| Crystal | System | Theory | Remark | Segregation energy from the tenth atomic layer to the second atomic layer (negative if favourable) [eV] | Segregation energy from the tenth atomic layer to the fourth atomic layer (negative if favourable) [eV] | Segregation energy from the tenth atomic layer to the sixth atomic layer (negative if favourable) [eV] | Segregation energy from the tenth atomic layer to the eighth atomic layer (negative if favourable) [eV] |
|---|---|---|---|---|---|---|---|
| H-covered 2×2 GaP(001) surface | neutral Ge atom on Ga's site, 1 H/dimer, cell area 1.18 nm² | HSE06-D3(BJ)//r²SCAN+rVV10 | r2SCAN+rVV10 missed its lab check | -0.48 | -0.10 | -0.04 | -0.03 |